DFT results

Q: What does hybrid DFT (HSE06) give for CoRh2O4 (Fd-3m)?
A: The net magnetization is 0.00 μB/atom.

Task: estimate the DFT (r2SCAN) result for LaCu3Zn2 (Cmcm, #63).
Answer: formation energy -0.24 eV/atom

Q: What does DFT (PBEsol) give for V64NiAl31C32 (P-6m2, #187)?
A: The formation energy is -0.57 eV/atom.

Q: What does DFT (r2SCAN) give for LaAlTeO6 (P-31c, #163)?
A: The formation energy is -2.59 eV/atom.